DFT results

the reaction TaBr5* + SiCl3* → TaBr4* + SiBrCl3* on Si-terminated TaSi2(10-12) by optB88-vdW//rev-vdW-DF2 (remark: the same calculation in rev-vdW-DF2 missed its lab check; the surface itself rearranges; the barrier may be far too high, as the path may not begin at the reactant's lowest pose; only an estimate, as no saddle converged) -> activation barrier from the separately adsorbed reactants 0.95 eV
glassy InGaZnO$_4$, Ga atom (with a share of the trapped electrons; neighbours O at 1.86, 1.88 and 1.97 Å; nearest metal Zn at 2.32 Å; 2.62 Å from the defect) at an O vacancy holding one H (charge -1; as H on metal; the missing O was bonded to 1 Ga and 2 Zn; nearest metals Zn at 1.9 Å, Ga at 2.0 Å, Zn at 2.1 Å, Ga at 2.6 Å and Zn at 2.9 Å) by r2SCAN ΔSCF (remark: not checked against measurements; a learned potential made the glass; metals trap two of the electrons, and in HSE06 such forms are almost never as stable as charge +1; includes a lasting rearrangement of the glass; without the cell's charged background, about 0.2 eV higher per unit of positive charge) -> core-level Ga 2p binding-energy shift (relative to its element's mean in the defect-free film) -0.42 eV
α-cristobalite SiO$_2$(101) surface with 4.9 single silanol groups per nm², band of the O-H stretch of OH bonded to Hf and Si (one mode per cell) at the reacting site before the step Hf-O-H* + SiH3(NiPr2) → Hf-O-SiH3* + HNiPr2 (earlier: HfCl4 binds at O-H and loses Cl as HCl, then H2O replaces the grafted group's Cl with OH, releasing HCl (three times)), 1.6 nm² cell by r2SCAN+rVV10 (remark: not checked against measurements) -> infrared intensity (per cell, field normal to the surface) 15 km/mol
an isolated pair of neutral H and Co atoms, lowest electronic state found, relative to the separate atoms by scalar-relativistic r2SCAN (remark: not checked against measurements; r2SCAN's free Co atom has a configuration that isn't the lowest in CCSD(T)) -> interaction energy (0.8 Å apart) 9.393 eV, interaction energy (0.9 Å apart) 4.431 eV, interaction energy (1 Å apart) 1.328 eV, interaction energy (1.1 Å apart) -0.586 eV, interaction energy (1.2 Å apart) -1.722 eV
cubic RuAl in Pm$\bar{3}$m, Hf$_{Al}$ defect by r2SCAN (remark: not checked against measurements) -> formation energy relative to that of Hf's most stable site (extreme Ru-rich limit, where a native defect costs no energy) 0.00 eV, formation energy relative to that of Hf's most stable site (extreme Al-rich limit, where a native defect costs no energy) 0.00 eV, formation energy relative to that of Hf's most stable site (chemical potentials midway between their two extremes) 0.00 eV
gaseous trimethoxy(propyl)silane (Si(nPr)(OMe)3), Si atom (bonded to 3 O and C), isolated molecule by RPBE ΔSCF on r2SCAN+rVV10 geometries -> core-level Si 2p3/2 binding energy (from the vacuum level, calibrated to one measured line) 106.97 eV, core-level Si 2p3/2 binding-energy shift (relative to Si bonded to 4 H in gaseous SiH4) -0.13 eV
solid Er(phen)(acac)3, molecular crystal, space group P21/c, 4 formula units per primitive cell by r2SCAN+rVV10//rev-vdW-DF2 (remark: the same calculation in rev-vdW-DF2 missed its lab check on differences between like compounds) -> static sublimation energy (no vibrations) 202.7 kJ/mol, sublimation enthalpy at 298 K (estimated as the static energy minus 2RT) 197.7 kJ/mol
reaction SiH$_2$(OH)-Si(OH)$_3$ + HF$_2$⁻ (Si-Si cleavage, aqueous, Si cluster model), 3 further explicit waters, etchant at 1 mol/L, associative path by PBE0-D3(BJ)/SMD//B3LYP-D4 (remark: this method missed its lab check; B3LYP-D4 and ωB97M-V disagree, so the saddle may be misplaced) -> Gibbs energy barrier at 25 °C (largest rise from the reactants or any minimum reached first) 99.0 kJ/mol, log10 of the Eyring rate per bond in s⁻¹ (25 °C, 1 mol/L of etchant) -4.5
amorphous Al$_2$O$_3$ with a surface OH density of 7.2 nm⁻², O atom (in a molecule with no bond to the surface; bonded to C; accepting an H bond from O) of intact adsorbed CF3COOH, coverage 0.90 per nm² by r2SCAN+rVV10 (remark: one small patch, and a learned potential made the glass; the surface is metastable, as it has a lower form; at best metastable, as a reacted form is lower) -> bond length O-C 1.22 Å, hydrogen-bond length from H to its acceptor (accepted from O) 1.71 Å, height above the adsorbate-free surface's top heavy atom -1.0 Å
Ni(CH$_3$N(CH$_3$)CH$_2$CHN(CH$_3$)CH$_3$)Cl$_2$ on Si-terminated NiSi$_2$(111) by r2SCAN+rVV10//rev-vdW-DF2 (remark: the same calculation in rev-vdW-DF2 missed its lab check; some starts fell apart, so it may be short-lived) -> formation energy (against Ni(s), CH4(g), NH3(g), HCl(g) and H2(g)) 4.68 eV
Ru(0001) slab with H adatoms in threefold fcc sites at full monolayer coverage, surface Ru atom (bonded to 3 H and 9 Ru; level with the surface's top heavy atom; one of 16 alike) by PBEsol ΔSCF on r2SCAN+rVV10 geometries -> core-level Ru 3d5/2 binding energy (from the Fermi level, calibrated to one measured line) 279.76 eV, core-level Ru 3d5/2 binding-energy shift (relative to the substrate's own line) -0.23 eV
diamond cubic Si in Fd-3m, interstitial Y, net spin 2 μB at charge +1 and 3 μB at charge 0 by HSE06 (remark: the spin is unsure; such energies were too low in their lab check) -> vertical emission energy if radiative (electron capture at charge +1) 0.16 eV, vertical photoionization energy (electron release from charge 0) 0.27 eV, vertical emission energy if radiative (hole capture at charge 0) 0.87 eV, vertical photoionization energy (hole release from charge +1) 0.98 eV